Simulation summary

compound & space group & theory & result \\
\hline
RhPd2Ga3 & P4/mmm & r2SCAN meta-GGA & unscreened Drude ħω_p 5.84 eV; smallest eigenvalue of the unscreened plasma frequency tensor 5.77 eV; ħω of the lowest plasmon 18.22 eV; −ε′/ε″ (633 nm) 0.52; solar absorptance of an opaque sample 37 %; visible light transmission (VLT) through a 10 nm film 40 % \\
Y$_3$GaSi$_3$ & No. 44 & r2SCAN meta-GGA & unscreened Drude ħω_p 3.22 eV; smallest eigenvalue of the unscreened plasma frequency tensor 2.50 eV; ħω of the lowest plasmon 15.01 eV; solar absorptance of an opaque sample 49 %; visible light transmission (VLT) through a 10 nm film 22 %; hyperbolic window width 0.00 eV \\
RhZnGe & No. 129 & r2SCAN meta-GGA & unscreened Drude ħω_p 5.57 eV; smallest eigenvalue of the unscreened plasma frequency tensor 4.33 eV; ħω of the lowest plasmon 18.02 eV; −ε′/ε″ (633 nm) 0.05; solar absorptance of an opaque sample 44 %; visible light transmission (VLT) through a 10 nm film 42 % \\
NdIr3B2 & P6/mmm & r2SCAN meta-GGA & unscreened Drude ħω_p 4.26 eV; smallest eigenvalue of the unscreened plasma frequency tensor 3.51 eV; ħω of the lowest plasmon 15.86 eV; solar absorptance of an opaque sample 45 %; visible light transmission (VLT) through a 10 nm film 21 %; hyperbolic window width 0.00 eV \\